First-principles data

With RPBE//r2SCAN+rVV10, we obtain for the reaction O-Si(OEt)3* + H2O2 → O-Si(OEt)2(OOH)* + EtOH (co-reactant's ligand exchange; following O-H* + Si(OEt)4 → O-Si(OEt)3* + EtOH; the grafted Si is bonded to one O of the surface) on (101) surface of α-cristobalite SiO2 with 4.9 Q³ silanols per nm² (1.63 nm² surface cell) (remark: r2SCAN+rVV10 missed its lab check on barriers; a lower path may exist) an activation barrier, largest rise from a minimum to a saddle of 1.42 eV, an ETS relative to the separated reactants of 1.32 eV, a backward barrier, taken as the largest minimum-to-saddle rise of 1.42 eV and an overall kinetic barrier (largest E_later − E_earlier over all pairs of states, counting desorption) of 1.42 eV.

Calculations on the (20-23) surface of Co in P63/mmc (unreconstructed, terrace ending in a close pair of planes, vicinal to (10-11), second lowest-energy edge termination in PBEsol, whose least coordinated atom is Co with 7 neighbours) with r2SCAN+rVV10 on rescaled PBEsol geometries (remark: not checked against measurements) yield a workfunction of 4.71 eV. As measured, Co (phase not stated) has a work function of 5 eV (typical literature value).

Calculations on Hf-site Lu next to O-site S in monoclinic hafnium dioxide (charge 0, spin 1/2, on the O site with 3 Hf at a mean 2.08 Å, about C1 symmetry, nucleus: Hf with 6 O at 2.07 to 2.19 Å and 1 S at 2.46 Å, 2.46 Å from the atom with the most spin) with DD-PBE0 on HSE06 geometries (remark: this charge is never the stable one) yield a spin-up minus spin-down electron count in the atom's Voronoi cell of -0.001 electrons.

With r2SCAN, we obtain for Zr_Mo in a-Mo2C (averaged over the different sites) (remark: not checked against measurements; a learned potential made the glass) a substitution energy with bulk Zr and bulk Mo as reference states of -0.48 eV.

Calculations on the band of the scissor of NH2 bonded to Hf (mixed with the scissor of NH2 bonded to Hf and Si; 2 modes per cell) at the reacting site after the step N-HfCl2(NH2)* + NH3 → N-HfCl(NH2)2* + HCl (earlier: HfCl4 binds at N-H and loses Cl as HCl, then NH3 replaces the grafted group's Cl with NH2, releasing HCl) on β-Si3N4(0001) with 6.0 NH2 and 6.0 NH per nm² (1.5 nm² cell) with r2SCAN+rVV10 (remark: not checked against measurements; the product may have lower forms) yield an IR intensity per cell with the field normal to the surface of 33 km/mol.

Calculations on Al-site Ga next to the Al vacancy in α-aluminium oxide (charge 0, spin 3/2, about C1 symmetry, nucleus: O with 2 Al at 1.87 to 1.93 Å and 1 Ga at 2.03 Å, with the most spin) with HSE06 (remark: a state with opposed spins is lower; the ground state is unsure) yield a site-projected net spin of p character (PAW sphere) of 0.642 electrons.

Calculations on an O atom (neighbours In at 2.08 Å (which has 6 O), In at 2.09 Å (5 O), In at 2.12 Å (6 O), In at 2.53 Å (7 O)) in amorphous In-Zn-O with In:Zn = 5:1 (no defects, quench #6, broadening = 1 eV, energy calibrated to expt. ZnO peak) with r2SCAN with a full core hole (remark: such values missed their lab check; a learned potential made the glass) yield an onset energy of the oxygen K-edge NEXAFS spectrum at the 0.25 Mb level of 531.45 eV, a center of gravity of the O K-edge absorption from 528 to 548 eV of 538.44 eV, an O K-edge NEXAFS peak position (1st of 2) of 533.5 eV and an O K-edge photoabsorption peak location (no. 2 of 2) of 538.2 eV.

With B3LYP-D4/C-PCM, we obtain for oxidation of the Si-Si bond of SiH(SiH3)(OH)-SiH3 (Si cluster model) by H2O2(aq) with F⁻(aq) (3 additional explicit water molecules, 1 M preassociated etchant, stepwise oxidation) (remark: this method missed its lab check) a free energy rise between the two structures that determine the ωB97M-V barrier (25 °C) of 67.4 kJ mol⁻¹.